First-principles data

* CaZn4S5 (I-4m2), at the lattice parameters of CaZn4Se5: GGA-PBEsol calculated band gap 1.52 eV
* InAsS (P21/m): GGA-PBEsol shear modulus (Hill average) 31.90 GPa, Young's modulus (Hill average) 81.58 GPa, Poisson's ratio (Hill average) 0.279, longitudinal speed of sound in a polycrystal 4.249 km/s, transverse speed of sound in a polycrystal 2.354 km/s, elastic Debye temperature 281.6 K
* CaY2Cu (P4/mmm): r²SCAN resistivity from phonons at 300 K (in the basal plane) 56.05 μΩ cm, resistivity from phonons at 300 K (along c) 40.49 μΩ cm, electron-phonon coupling constant λ 0.298, electrons' mean free path at 300 K 4.779 nm
* K2Li4LaAcAs4 (C2/m), +1% (001) biaxial strain, out-of-plane dimension fixed: GGA-PBEsol (remark: doubtful) mean electronic relative permittivity 9.346, long-wavelength refractive index (mean over directions) 3.057
* Ta3NbCr8 (P-4m2): r2SCAN+rVV10 (remark: doubtful: it includes the strain energy of another functional's geometry) formation energy 0.08 eV/atom
* CsInW2O8 (P-3m1): r²SCAN volume 20.4 Å³/atom
* Zn2HfSnO6 (R3): r²SCAN highest zone-centre vibration of the computed cell 659.8 cm⁻¹, energy of mixing from ZnSnO3 and ZnHfO3 in the R-3 structure 19.87 meV/atom
* BaSrAgBi (F-43m), +3% isotropic strain within the (111) plane: HSE calculated smallest direct gap 0.510 eV, energy relative to the unstrained cell 10.57 meV/atom, mean in-plane stress, positive in tension 1.534 GPa
* NaIO3 (R3m): r2SCAN+D4 formation energy -0.96 eV/atom; vs lab value: NaIO3 (Pnma): formation enthalpy = -0.99868 eV/atom (298 K)
* Ba4H4At3Br (I4mm): GGA-PBEsol static dielectric constant 10.2
* Hg4Zn3Se2Te5 (R3m), +0.8% isotropic strain within the (11-20) plane: Stillinger-Weber (force field) energy relative to the unstrained cell 0.888 meV/atom, mean in-plane stress, positive in tension 0.590 GPa
* Zr4AuZn3 (P4/mmm): HSEsol calculated band gap 0.00 eV